{"formula": "monoclinic Pt₂Ni₈Ga(100)", "sg": "C2/m", "case": "12.3 Å slab", "xc": "HSE06", "magnetic moment [μB per atom]": 0.7}
{"formula": "cubic Pd₂P(111)", "sg": "Fm-3m", "case": "16.3 Å slab", "xc": "r²SCAN", "mean distance to the nearest neighbour [Å]": 2.434, "distance between the film's outermost nuclei [Å]": 14.33, "shortest distance between two atoms [Å]": 2.398}
{"formula": "tetragonal BeIn₂SiN₄", "sg": "I-42m", "xc": "AM05", "hole mass (harmonic mean over directions) [m_e]": 0.410}
{"formula": "PtAg5", "sg": "P-62m", "case": "(10-10) surface, 8.5 Å film", "xc": "r²SCAN", "surface energy [J/m²]": 1.1}
{"formula": "orthorhombic Fe₃PtPd₂(110)", "sg": "Pmmm", "case": "6.5 Å slab", "xc": "PBEsol", "remark": "doubtful", "spin polarisation near the Fermi level [%]": -58.27}
{"formula": "orthorhombic Sn₇Ge₂Si₅", "sg": "Imm2", "case": "As incorporated on the Sn sublattice (site 6 of 7), 1 in every 14 substituted", "xc": "LDA", "density of states within about 0.4 eV of the Fermi level [states/eV per atom]": 0.203}
{"formula": "tetragonal Mn₂AlB₂", "sg": "P4/mbm", "case": "Re incorporated on the Mn sublattice, 1 in every 12 substituted", "xc": "PET-OMat-S (machine-learned potential)", "substitution energy [eV]": 0.7}
{"formula": "triclinic Sn₃AsTe₂", "sg": "P-1", "xc": "PBEsol", "lattice constant a [Å]": 6.037, "lattice constant b [Å]": 7.542, "lattice constant c [Å]": 8.527}